{"compound": "MgO", "space_group": "Fm-3m", "system": "vacancy of Mg next to a vacancy of O, charge -1, spin 1/2, about C4v symmetry, nucleus: Mg with 5 O at 2.04 to 2.09 Å, with the most spin", "method": "DD-PBE0 on HSE06 geometries", "remark": "the isotropic part lacks core polarization", "isotropic HFCC of magnesium-25 [MHz]": -22.0, "²⁵Mg axial hyperfine parameter b (A∥ = a + 2b) [MHz]": -2.12}
{"compound": "gaseous SiPhF2", "system": "name: difluoro(phenyl)silicon", "method": "ωB97X-D3(BJ)", "Si–C distance (center to ligand) [Å]": 1.855, "Si–F distance (center to ligand) [Å]": 1.602, "carbon–silicon–fluorine angle [°]": 109, "angle between two Si–F bonds [°]": 107}
{"compound": "the reaction NH3* + Cl* → NH2* + HCl* on Al-terminated RuAl(100)", "method": "rev-vdW-DF2", "remark": "not checked against measurements", "reaction energy at infinite separation of the adsorbed species [eV]": 1.45}
{"compound": "amorphous Si3N4 film surface with NH2 and NH site densities of 4.3 and 4.3 nm⁻², respectively", "system": "reaction C2H3O2* + H2 → AcOH + H* at a full inhibitor layer of acetic acid (bound by AcOH + NH2* → C2H3O2* + NH3; 4.3 per nm²), supercell area of 1.16 nm²", "method": "r2SCAN+rVV10", "remark": "this method missed its lab check on layers' densities and losses; its edge-sharing tetrahedra may be unusually reactive; one patch of a glass that a learned potential made; the slab has a lower form", "reaction barrier from the adsorbed state [eV]": 1.99, "transition-state energy relative to the separated reactants [eV]": 1.90, "reaction energy to the adsorbed products, relative to the separated reactants [eV]": 0.36, "net reaction energy with reactants and products at infinite separation [eV]": 1.10, "energy required to desorb the gaseous product [eV]": 0.75}
{"compound": "zinc-blende InP", "space_group": "No. 216", "system": "zirconium substitutional on indium", "method": "DD-RSH-CAM", "remark": "less sure for a partly filled d or f shell; this method missed its lab check", "(+1/0) thermodynamic transition level above the valence band edge [eV]": 1.44, "(+1/0) thermodynamic transition level below the conduction band edge [eV]": 0.01}
{"compound": "pyridine adsorbed on fluorinated anatase TiO2(101), with 5.2 terminal F and 5.2 bridging F per nm²", "system": "associative (non-dissociative) adsorption at 0.86 nm⁻²", "method": "r2SCAN+rVV10", "surface preparation energy (distortion to the adsorption geometry) [eV]": 1.12, "deformation energy of the adsorbate [eV]": 0.02, "E_int between the deformed adsorbate and surface [eV]": -1.97, "nonlocal dispersion contribution to the adsorption energy [eV]": -0.34}
{"compound": "aqueous conversion of [Hf(H3SiO4)(OH)5]²⁻ (octahedral, singlet, ligand bound by 1 O, protonated at O ×3) to [Hf(H2SiO4)(OH)4]²⁻ (octahedral, singlet, ligand bound by 2 O, protonated at O ×2)", "system": "balanced by liquid water; ligand, in any protonation state: silicate", "method": "r2SCAN-D4/SMD//B3LYP-D4 with no outer waters", "remark": "not checked against measurements", "standard Gibbs free energy change at 25 °C [kJ/mol]": 20.0}
{"compound": "displacement of H2O from [Cr(H2O)6]³⁺ by NH2OH to form [Cr(NH2OH)(H2O)5]³⁺ in aqueous solution", "system": "ligand, in any protonation state: hydroxylamine", "method": "r2SCAN-D4/SMD//B3LYP-D4 with no outer waters", "remark": "the same calculation in ωB97M-V/SMD missed its lab check; the method's mean absolute error on like measurements is 8.8 log units", "log10 of the complex formation constant at 25 °C": 8.5}